When a surface Hf atom (bonded to 6 O, and to As of the adsorbate; 1.1 Å below the adsorbate-free surface's top heavy atom) beside intact adsorbed AsH3 on hydroxylated monoclinic HfO2(001), with 7.6 bridging OH per nm² (coverage 0.95 per nm²) is calculated with PBEsol ΔSCF on r²SCAN+rVV10 geometries (remark: its lab check passed, but had no case like this; its calibration, in a metal, may not carry over; less sure for a transition metal in a compound), the Hf 4f7/2 BE (vs. E_vac of the adsorbate-free surface, one-point calibration to experiment) is 20.97 eV.